Formula	Symmetry	System	Theory	Remark	Result
Co-Pt-Ni-Al compound CoPtNi3Al3	P4mm, #99	-	HSE06 hybrid DFT	-	DOS near E_F (about ±0.2 eV) 0.320 states/eV per atom; modulus of rigidity (Hill average) 69.43 GPa; Young's modulus (Voigt–Reuss–Hill average) 186.3 GPa; C11 249.1 GPa; C12 149.3 GPa; C13 187.8 GPa
Ti-Co-Ni compound TiCoNi	I4mm, #107	pressure: 7.5 GPa	DFT (PBEsol)	-	DOS near E_F (about ±0.2 eV) 1.080 states/eV per atom; mean Fermi velocity ⟨v_F⟩ 1.682 10⁵ m/s; spin polarization near the Fermi level -31.15 %; largest atomic spin magnetic moment 0.717 μ_B
MgScSi6 (magnesium scandium silicide)	P4/mmm, #123	same cell size and shape as MgScGa6	r2SCAN meta-GGA	-	DOS near E_F (about ±0.2 eV) 0.337 states/eV per atom
CuSn3O4 (copper tin oxide)	I4mm, #107	-	rVV10	not the ground state	DOS near E_F (about ±0.2 eV) 0.247 states/eV per atom; spin polarization near the Fermi level 17.94 %; largest atomic spin magnetic moment 0.371 μ_B
Ta2ZnBr6 (tantalum zinc bromide)	C2/m, #12	-	SOGGA	-	DOS near E_F (about ±0.2 eV) 0.269 states/eV per atom
RuO2	P42/mnm	+1.5% shear strain between [110] and [001]	TASK	-	DOS near E_F (about ±0.2 eV) 0.515 states/eV per atom
Mo-Al compound MoAl5	R32, #155	-	LAK	-	DOS near E_F (about ±0.2 eV) 0.252 states/eV per atom
Nb4Ni3	P6/mmm	on the lattice of Nb4Au3	SOGGA	-	DOS near E_F (about ±0.2 eV) 1.275 states/eV per atom
Ir5GaAl4	P4/mmm	-	LAK	-	DOS near E_F (about ±0.2 eV) 0.274 states/eV per atom
Pt-Mn compound Pt4Mn5	I4/mmm, #139	same cell size and shape as Pt4Ni5	optPBE-vdW	doubtful	DOS near E_F (about ±0.2 eV) 0.995 states/eV per atom; spin polarization near the Fermi level -9.78 %; largest atomic spin magnetic moment 2.166 μ_B
Ag2SnSbSe4	P2/m	-2.4% biaxial strain in the (001) plane	r2SCAN meta-GGA	-	DOS near E_F (about ±0.2 eV) 0.196 states/eV per atom; strain energy per atom 7.531 meV per atom; direction-averaged in-plane stress σ_ip (positive for tension) -2.207 GPa
Nb-Ni compound NbNi3	Pmmn, #59	+1.5% shear deformation between [010] and [100]	DFT (PBEsol)	-	DOS near E_F (about ±0.2 eV) 0.647 states/eV per atom; strain energy per atom 0.547 meV per atom; τ_shear 0.946 GPa
CoCu2Ti4	R-3m	on the lattice of CoCu2Al4	DFT (PBEsol)	-	DOS near E_F (about ±0.2 eV) 1.162 states/eV per atom
SrPtGa2Si (strontium platinum gallium silicide)	I4mm, #107	-	DFT-LDA	-	DOS near E_F (about ±0.2 eV) 0.398 states/eV per atom
ZnV2Se4 (zinc vanadium selenide)	C2/m, #12	(001) in-plane biaxial strain of +1.5%	DFT (PBEsol)	-	DOS near E_F (about ±0.2 eV) 0.496 states/eV per atom; strain energy per atom 3.065 meV per atom; direction-averaged in-plane stress σ_ip (positive for tension) 2.020 GPa
Ti-Nb-Zn compound TiNbZn4	F-43m, #216	(001) in-plane biaxial strain of -4.5%	WC	-	DOS near E_F (about ±0.2 eV) 0.983 states/eV per atom
Ti3TaCN	Amm2	-	vdW-DF2	-	DOS near E_F (about ±0.2 eV) 0.451 states/eV per atom
SrCuZnGe2 (strontium copper zinc germanide)	I-4m2, #119	-	BEEF-vdW	-	DOS near E_F (about ±0.2 eV) 0.244 states/eV per atom
Ta-Ir-Co compound TaIrCo4	F-43m, #216	+1.5% (001) biaxial strain, out-of-plane dimension fixed	r2SCAN meta-GGA	-	DOS near E_F (about ±0.2 eV) 0.871 states/eV per atom; spin polarization near the Fermi level -59.75 %; largest atomic spin magnetic moment 1.967 μ_B
Rh-Al compound Rh7Al	Fm-3m, #225	(001) in-plane biaxial strain of -2.25%	DFT-LDA	-	DOS near E_F (about ±0.2 eV) 0.982 states/eV per atom
Nb-Ga compound Nb3Ga2	P4/mbm, #127	-	TASK	-	DOS near E_F (about ±0.2 eV) 0.358 states/eV per atom
B2 TiRu	Pm-3m	+0.75% uniaxial strain along [111]	SCAN	-	DOS near E_F (about ±0.2 eV) 0.210 states/eV per atom; mean Fermi velocity ⟨v_F⟩ 7.638 10⁵ m/s; strain energy per atom 0.848 meV per atom; uniaxial stress (tension positive) 2.038 GPa
U-Hg compound UHg2	P6/mmm, #191	-	PBEsol+SOC	-	DOS near E_F (about ±0.2 eV) 1.598 states/eV per atom; largest atomic spin magnetic moment 2.682 μ_B; highest atom-resolved orbital moment m_L in absolute value 1.959 μ_B
Y2Cr2C3 (yttrium chromium carbide)	C2/m, #12	(001) in-plane biaxial strain of -1%	DFT-LDA	-	DOS near E_F (about ±0.2 eV) 0.652 states/eV per atom
L12 Pt3Ti	-	uniaxially strained by +0.5% along [001]	optB88-vdW	doubtful	DOS near E_F (about ±0.2 eV) 0.544 states/eV per atom
Mn2CoSi (manganese cobalt silicide)	I4/mmm, #139	-	MGGAC	doubtful	DOS near E_F (about ±0.2 eV) 0.359 states/eV per atom; spin polarization near the Fermi level 100 %; largest atomic spin magnetic moment 3.346 μ_B
Co3Ni5	P4/mmm	on the lattice of Co3Cu5	HSE12s	-	DOS near E_F (about ±0.2 eV) 0.407 states/eV per atom; spin polarization near the Fermi level -46.16 %; largest atomic spin magnetic moment 2.349 μ_B
Cu4AgAl5	P4/mmm	-2.4% uniaxial strain along [110]	HSE06 hybrid DFT	-	DOS near E_F (about ±0.2 eV) 0.248 states/eV per atom; uniaxial stress (tension positive) -2.768 GPa
ZrTaCrC (zirconium tantalum chromium carbide)	P-6m2, #187	-	DFT (PBEsol)	-	DOS near E_F (about ±0.2 eV) 1.061 states/eV per atom; spin polarization near the Fermi level -5.18 %; largest atomic spin magnetic moment 0.515 μ_B
Ti6CSe2	C2/m	-2.4% biaxial strain in the (001) plane	DFT (PBEsol)	-	DOS near E_F (about ±0.2 eV) 0.643 states/eV per atom; strain energy per atom 13.34 meV per atom; direction-averaged in-plane stress σ_ip (positive for tension) -6.391 GPa
Ru-Ir-Ni-Al compound Ru3Ir2NiAl2	P4/mmm, #123	-	vdW-DF2	-	DOS near E_F (about ±0.2 eV) 0.716 states/eV per atom
Ta2NiSi2	P4/mbm	-	HSE06 hybrid DFT	-	DOS near E_F (about ±0.2 eV) 0.360 states/eV per atom